Calculated properties

| crystal | case | theory | remark | result |
|---|---|---|---|---|
| α-cristobalite SiO₂(101) surface with 4.9 single silanol groups per nm² | band of the rock of CH3 bonded to Si (the highest in wavenumber of 3 such; 3 modes per cell) at the reacting site before the step O-SiMe3* + AlMe3 → O-AlMe2* + SiMe4 (earlier: SiMe3(NMe2) binds at O-H and loses NMe2 as HNMe2), 1.6 nm² surface cell | GGA-PBEsol | such values missed their lab check in r2SCAN+rVV10 | harmonic wavenumber (intensity-weighted mean) 830 cm-1 |
| Os/Ru(10-10) (single adatom) | - | GGA-PBEsol | functionals disagree on its spin | distance to the nearest Ru atom (at the easiest hop's saddle) 2.32 Å; height above the clean surface's outermost atom (at the easiest hop's saddle) 1.43 Å; Bader charge (at the easiest hop's saddle) -0.17 e; magnitude of its Hirshfeld spin moment (at the easiest hop's saddle) 0.00 μB |